Computed values

[DD-r2SCAN] monoclinic hafnium dioxide, substitutional Pd impurity at the Hf site, μ_tot(q = -2) = 0 μB, μ_tot(q = -3) = 1 μB (remark: the host also self-traps holes; such values missed their lab check): vertical emission energy if radiative (hole capture at charge -3) = 3.34 eV, vertical photoionization energy (hole release from charge -2) = 6.10 eV
[hybrid DFT (HSE06)] alpha-quartz silicon dioxide [P3221], Pt in an interstitial position, μ_tot(q = +1) = 1 μB, μ_tot(q = 0) = 0 μB (remark: such energies were too low in their lab check): vertical emission energy if radiative (electron capture at charge +1) = 2.67 eV, vertical photoionization energy (electron release from charge 0) = 5.96 eV, vertical emission energy if radiative (hole capture at charge 0) = 1.86 eV, vertical photoionization energy (hole release from charge +1) = 5.15 eV